r²SCAN+D4 run on Sr2CuGaO3S(100) surface (P4/nmm), 5.8 Å thick film finished: IP = 3.02 eV
rVV10 run on SbSeCl (P2_1/m), nanosheet, 2 ML finished: IP = 6.09 eV
r²SCAN+rVV10 run on CaY2Se4(110) surface (Imma), 11.6 Å thick film finished: IP = 5.48 eV
MS0 run on TlCO2H, (001)-oriented film, about 9 Å thick, with sulfur in place of the outermost oxygen finished: IP = 6.12 eV
r2SCAN run on B1 table salt(001) surface, 5.6 Å thick film finished: IP = 7.18 eV [experiment: NaCl (Fm-3m): ionisation energy = 9 eV]
r2SCAN run on aluminium niobate(010) surface (C2/c), 5.0 Å thick film finished: IP = 7.08 eV
r2SCAN run on LaHfSbO6(11-20) surface (P312), 10.8 Å thick film finished: IP = 7.06 eV
HSE06 run on wolframite indium niobate(010) surface, 5.8 Å thick film finished: IP = 8.22 eV
r²SCAN+rVV10 run on Rb2PdH4(100) surface (I4/mmm), 15.0 Å thick film finished: IP = 4.71 eV
PBEsol run on In3P2Sb(110) surface (Cmc2_1), 8.4 Å thick film finished: IP = 5.15 eV
HISS run on CdGaNO(110) surface (Pca2_1), 8.9 Å thick film finished: IP = 6.23 eV
HSEsol run on tristrontium dibismuthide(11-20) surface (P-3m1), 14.1 Å thick film finished: IP = 3.48 eV
r²SCAN+D3(BJ) run on YAlCO(11-20) surface (P6_3mc), 6.9 Å thick film finished: IP = 3.53 eV
HSE06@PBE run on ordered Ga0.8Al0.2As(100) surface (Imm2), 6.0 Å thick film finished: IP = 5.48 eV
TASK run on BaSi2 (P4332), (001) surface, 5.0 Å film finished: IP = 2.62 eV
rev-vdW-DF2 run on Pt3SSe2Te3 (Cm), sheet, 1 layer (remark: doubtful) finished: IP = 5.78 eV
HSE06 run on Zn5Se3Te2 (R3m), (11-20) surface, 4.1 Å film finished: IP = 6.20 eV
HSE06 run on SnGe2Se2Te(110) surface (Cmc2_1), 5.7 Å thick film finished: IP = 4.69 eV
PBEsol run on silver metaborate(110) surface (I-42d), 4.9 Å thick film finished: IP = 5.49 eV
HSE06+D3(BJ) run on UB2O6 (C2/c), sheet, 2 layers finished: IP = 9.28 eV
r²SCAN+D3(BJ) run on LiScSi2O6 clinopyroxene(001) surface (C2/c), 5.0 Å thick film finished: IP = 6.40 eV
v2-sregTM run on HgBiAs, (11-20) film, about 8 Å thick finished: IP = 4.44 eV
optPBE-vdW run on Mg2Nb2O7(010) surface (C2/m), 4.4 Å thick film finished: IP = 6.72 eV
r²SCAN+SOC run on BaCuBiSe3(010) surface (P2_1/m), 8.3 Å thick film finished: IP = 4.41 eV